- ordered HgSn₀.₅Ge₀.₅As₂ [No. 82], neutral V_Ge, 32 atoms per supercell, pure elements as reference: TPSS (remark: doubtful: it includes the strain energy of another functional's geometry) ΔE_f 1.2 eV
- BaPdGa₆ [No. 123], In_Pd, site fraction 1/4: r²SCAN-L (remark: doubtful: it includes the strain energy of another functional's geometry) substitution energy E_sub 1.6 eV
- Y2Pt2In3 [C2/m], (001) surface, 20.3 Å film: HISS calculated VBM–CBM gap 0.0 eV
- Ba₂Ir₃O₈ [No. 12]: OFR2 (remark: doubtful: the average over energy may be far from the value at the Fermi level itself, and can even change the other way) density of states within about 0.4 eV of the Fermi energy 0.470 states/eV per atom
- La₆BiAs₃Te₂ [No. 2], Lu_La (next to 3 As, 2 Bi and 1 Te), site fraction 1/18: DFT (r2SCAN) lattice constant a 4.457 angstrom, unit-cell parameter b 9.031 angstrom, c-axis length 10.08 angstrom, doped-site bond distance d_avg, averaged over the 6 nearest neighbours 3.076 angstrom, relative change in volume per atom -1.180 %
- In₃Al₂BAs₆ [No. 8]: DFT (PBEsol) formation energy -0.1 eV per atom
- K₆Pt₃Ge₂C₁₆N₁₈ [No. 12], mid pair: hybrid DFT (HSE06) calculated largest energy gap near the Fermi level 3.589 eV, calculated E_gap (HOMO-LUMO) 3.589 eV, E_int of the pair (< 0 for attraction) -3.166 eV
- Ag₂HgGeS₃Te [No. 8], (0 1 0) face, film thickness 12.0 Å: r²SCAN+D3(BJ) surface energy 0.4 J/m^2
- Al4Ga3B3P8As2 [Cm]: MACE-MPA-0 (machine-learned potential) longitudinal sound speed in the polycrystalline material 6.432 km s⁻¹, speed of sound (shear waves, polycrystal) 3.447 km s⁻¹, Debye temperature Θ_D from the average sound velocity 434.3 K
- Bi2Sb4Se3Te6 [Cm], sheet, 2 layers: PBEsol+D3(BJ) (remark: doubtful) conduction band minimum below the vacuum level 4.4 eV
- ScBi2SbTe6 [Pm]: r²SCAN+rVV10 calculated smallest valence-to-conduction band gap at the same k-point 0.959 eV
- Ag₄Cu [No. 129], (0 0 1) face, film thickness 19.1 Å: r²SCAN+D3(BJ) density of states within about 0.2 eV of the Fermi energy 0.268 states/eV per atom